DFT results

When Fe on Si's site in alpha-quartz SiO2 (P3221) (charge -2, spin 2, about C2 symmetry, nucleus: O with 1 Si at 1.55 Å and 1 Fe at 1.95 Å, 1.95 Å from the atom with the most spin, mean of 2 alike) is calculated with r²SCAN on HSE06 geometries, the electric quadrupole interaction constant eQV_zz/h of O-17 is -2.50 MHz and the spin density integrated over the atom's Voronoi cell is 0.075 electrons.